Calculated properties

HISS run on wurtzite AlN (space group #186), O interstitial (O(i)), net spin 1 μB at charge -1 and 0 μB at charge -2, in a metastable form at charge -1 (remark: one charge is never the lowest (negative U); from an extrapolated curve; such barriers missed their lab check, and real ones can be far lower) finished: classical activation energy for hole capture at charge -2, from the CC diagram = 1.61 eV
r2SCAN run on RhAl (space group #221), vacancy-assisted In migration, on Rh's site, paired with a vacancy of Rh finished: Bader charge of In in the lowest-energy configuration = -0.32 e, In magnetic moment in the lowest-energy configuration = 0 μB, relaxation volume in the lowest-energy state = 5.6 Å3, minimum In-Al distance in the ground state = 2.71 Å, minimum In-Rh distance in the ground state = 2.92 Å
r2SCAN+rVV10 run on hydroxylated α-cristobalite SiO2(101) (single silanols, 4.9 OH/nm²), band of the bend of OH bonded to Si (mixed with the Si-O stretch of OH bonded to Si; the higher in wavenumber of 2 such; one mode per cell) at the reacting site after the step Hf-O-H* + SiCl4 → Hf-O-SiCl3* + HCl (earlier: HfCl4 binds at O-H and loses Cl as HCl, then H2O replaces the grafted group's Cl with OH, releasing HCl (three times)), 1.6 nm² cell (remark: not checked against measurements; the product may have lower forms) finished: out-of-plane IR intensity per cell = 4.2 km/mol
PBEsol ΔSCF on r2SCAN+rVV10 geometries run on OH-covered β-Ga2O3(010) (terminal hydroxyl density 5.8 nm⁻², bridging hydroxyl density 5.8 nm⁻²), surface O atom (bonded to 2 Ga, and to Ga of the adsorbate; 2.1 Å below the adsorbate-free surface's top heavy atom) beside the adsorbed product of the step O-GaMe2* → O-Ga(CH2)* + CH4 (earlier: GaMe3 binds at O-H and loses Me as CH4), coverage 0.73 per nm² (remark: its lab check passed, but had no case like this; the product may have lower forms) finished: O 1s BE (vs. E_vac of the adsorbate-free surface, one-point calibration to experiment) = 535.93 eV, ΔEB(O 1s) relative to the substrate line = 0.16 eV
RPBE//rev-vdW-DF2 run on Al(CH3)2Cl(ads) → Al(CH3)Cl(ads) + CH3(ads) on the Al-terminated (110) surface of Al3Ti at a CH3 precoverage of 8.6 nm⁻², 1.4 nm² cell (remark: the layer has a lower arrangement that the search missed; the surface itself rearranges; the layer rearranges into a lower form than its reference; the layer is metastable; no saddle, as the path falls straight to the products; a reactant or product has no intact minimum) finished: peak energy of the proposed reaction pathway with respect to the gaseous reactant = 2.93 eV
LAK on r2SCAN geometries run on amorphous Ga-Zn mixed oxide with a molar Ga-to-Zn ratio of 5:1, O atom (neighbours Ga at 1.84 Å (which has 4 O), Ga at 1.89 Å (4 O), Ga at 1.92 Å (4 O); 2.33 Å from the defect) at an O vacancy (charge +2; the missing O was bonded to 3 Ga; nearest metals Ga at 1.9 Å, Ga at 2.2 Å, Ga at 2.3 Å, Ga at 3.0 Å and Ga at 3.5 Å) (remark: such values missed their lab check; a learned potential made the glass) finished: ¹⁷O NMR quadrupolar coupling parameter C_Q = 6.00 MHz, EFG tensor asymmetry = 0.56
PBEsol on r2SCAN geometries run on dimerized Si(100) (2×1) with a single Cl chemisorbed on every dimer atom, one impact of a neutral 75 eV Ar atom, incident along the normal, aimed at a point 0.1 Å from the highest Si atom, on a line that passes 0.75 Å from Cl 1.9 Å above the top and 0.10 Å from Si at the top, slab at 0 K (remark: not checked against measurements; not converged with the k-mesh; a longer run might end differently; one trajectory, not a mean) finished: post-impact energy of the relaxed slab and all species leaving it, kinetic energy excluded, with respect to the original slab and the isolated projectile = 10.19 eV
ωB97M-V with measured sublimation enthalpies run on the reaction Ni(iPr-dad)2(g) + 2 H2(g) → Ni(s) + 4 C2H4(g) + 4 HCN(g) + 4 CH4(g), iPr-dad: 1,4-diisopropyl-1,4-diazabutadiene (remark: this method missed its lab check) finished: heat of reaction at 298 K (ΔH) = 4.46 eV
optB88-vdW//rev-vdW-DF2 run on SiCl2* → SiCl* + Cl* on O-precovered, Si-terminated Mo3Si(110) (11.8 O/nm²), 1.35 nm² cell (remark: the same calculation in rev-vdW-DF2 missed its lab check on clean surfaces' barriers; the layer has a lower arrangement that the search missed; the saddle has no imaginary mode on a rigid slab; the surface itself rearranges; the layer rearranges into a higher form than its reference, and a lower one may exist; any barrier to entering the layer is left out) finished: TS energy vs. gas-phase reactant = -1.39 eV
HSE06 run on extra O atom at an interstitial site near the amorphous HfO2/amorphous Al2O3 interface, 5.8 Å into the amorphous HfO2 from interface 1, bonded to 3 Hf + 1 O at charge +2, bonded to 4 Hf at charge -2 (remark: one site in one model; shallow levels aren't counted; includes a wider rearrangement of the stack; the defect moves or rebonds away from this site; its depth differs with its charge) finished: equilibrium charge state for EF = E_VBM of a-HfO2 = 2 e, q at EF = E_CBM of amorphous HfO2 = -2 e
PBE0-D3(BJ) on r2SCAN+rVV10 geometries run on Si4O5N2 in non-crystalline form, reaction Si-N + HBr → Si-Br + H-N of one molecule with one Si-N bond, at one 1.73 Å bond picked as typical, with the attacked Si bonded to 3 O and 1 N, and the leaving N to 3 Si at angles of 111° and 117° to the bond (remark: not checked against measurements; a learned potential made the glass) finished: pre-reactive complex energy relative to the separated reactants (free molecule and empty glass) = -0.46 eV
DD-r2SCAN run on diamond (C), Be-vacancy complex (v(C)–Be(C)), in its lowest form at each charge finished: trace of the relaxation volume tensor for q = -2, EF at the VBM = 2.0 Å3, relaxation volume in charge state -2 with the Fermi level at the conduction band minimum = 0.2 Å3, slope of defect formation energy vs. (001) biaxial tensile strain, charge state -2, Fermi level at VBM = -103 meV/%, rate of change of the formation energy with uniaxial-stress tensile strain along [110], q = -2, Fermi energy at the valence band edge, lowest value over orientations = -141 meV/%, max. dE_f/dε over orientations (uniaxial stress ∥ [110], tensile ε > 0, q = -2, EF = E_VBM) = 39 meV/%